Computed values

compound, space group, case, functional, remark, result
gaseous W(NH3)⁻, -, "sextet, in loosely held pieces, anion of: amminetungsten", ωB97X-D3(BJ), -, E_ZPE 0.951 eV; lowest vibrational frequency in the harmonic approximation 60 cm⁻¹; highest harmonic frequency ω_max 3563 cm⁻¹
low-density a-InGaZnO4 (ρ = 5.53 g/cm³), -, "Zn atom (bonded to 5 O; 3.47 Å from the defect) at interstitial H (charge -1; as H on metal; nearest metals Zn at 1.8 Å, In at 1.9 Å, Zn at 2.5 Å, Ga at 2.8 Å and In at 3.1 Å)", r²SCAN, "not checked against measurements; a learned potential made the glass; usually not the lowest form at this charge; without the cell's charged background, about 0.2 eV higher per unit of positive charge; with the core hole its sign may differ", "initial-state Zn 1s core-level binding energy shift relative to the Zn average in the defect-free film -0.12 eV; initial-state contribution to the Zn 1s binding energy shift, referenced to the same atom with no defect present -0.07 eV"
pristine (100) surface of TiN, -, "(benzene)(1,3-cyclohexadiene)ruthenium adsorbed on a full inhibitor layer of acetic acid (bound by AcOH → C2H3O2* + ½ H2; 5.6 per nm²), 1.78 nm² of surface per supercell", optB88-vdW//r²SCAN+rVV10, not checked against measurements, E_ads of the molecule (negative = bound) -0.69 eV
amorphous InZnO_x (In/Zn = 1/3), -, "O atom (neighbours Zn at 1.96 Å (which has 4 O), Zn at 1.98 Å (4 O), In at 2.06 Å (5 O), Zn at 2.34 Å (5 O)), defect-free, melt-quenched sample 4, broadened by 1 eV, energy scale aligned to the experimental peak of ZnO", r²SCAN with a full core hole, such values missed their lab check; a learned potential made the glass, photon energy at which the O K-edge absorption cross section first reaches 0.25 Mb 531.67 eV; intensity-weighted mean energy of the O K-edge absorption (528–548 eV) 538.32 eV; O K-edge XAS peak position (1st of 3 peaks) 534.9 eV; energy of the 2nd of 3 peaks in the O K-edge XANES 538.9 eV; energy position of peak 3 of 3 in the O K-edge absorption spectrum 543.4 eV
hydrogen-covered silicon (001)-2×1 surface with its in-plane lattice parameter changed by +1.5%, -, "reaction H* + H* → H2(g) (recombinative desorption; both atoms leave one Si atom) with both atoms from the first of two neighbouring top atoms that aren't dimerised (SiH-H and SiH-H), slab model with a 2.44 nm² lateral cell", RPBE//r²SCAN+rVV10, r2SCAN+rVV10 missed its lab check on barriers; includes a rearrangement after desorption, "overall activation energy, largest rise from any state to a later one, with desorption included 1.90 eV"
CaAuBi, P63mc, r2SCAN structure, PBEsol, "without dispersion, so weakly bound layers or chains may lie too far apart", average carrier speed at the Fermi level 5.70 ×10⁵ m/s
HF on the fully Ge–H terminated Ge(110) surface, -, "coverage 0.74 × 10¹⁴ cm⁻², molecular state", ωB97M-V//r²SCAN+rVV10, not checked against measurements, adsorption energy E_ads (negative = exothermic) -0.13 eV
ZB gallium arsenide, -, "O–Si complex (O_As–Si_Ga), charge 0, atom: Si with 1 O at 1.62 Å and 3 As at 2.37 to 2.51 Å, part of the defect", HSE06 ΔSCF on r²SCAN geometries, such values missed their lab check; one k-point can split like atoms by about 0.3 eV; the frozen core may make Si's shifts 10 to 20% too large, Si 2p core-level binding energy shift relative to substitutional Si on the Ga site in charge state +1 0.03 eV